First-principles data

We ran DFT (LDA) on triclinic Hg2Zn2MgSe2Te3 (space group P1) and found that its reciprocal of the direction-averaged inverse hole effective mass is 0.143 mₑ.
We ran MS0 on the Pd_Ti defect in 1T-TiS2 (space group P-3m1) (1 of 9 replaced) (remark: doubtful: it includes the strain energy of another functional's geometry) and found that its substitution energy is 3.81 eV.
When RhNi4 (space group I4/m) is calculated with DFT-HSE06, the D(E) averaged from about 0.2 eV below to about 0.2 eV above E_F is 0.372 states/eV per atom, the electron spin polarization in an energy window around E_F is -35.52 % and the largest on-site spin moment is 0.973 μ_B.
We ran DFT-PBEsol on tetragonal Cr2MoNbC2 (space group P4mm) and found that its D(E) averaged from about 0.4 eV below to about 0.4 eV above E_F is 0.637 states/eV per atom, its modulus of rigidity (Hill average) is 164.2 GPa, its Young's modulus (Voigt–Reuss–Hill average) is 414.1 GPa, its C11 is 482.8 GPa, its C12 is 226.1 GPa and its C13 is 162.5 GPa.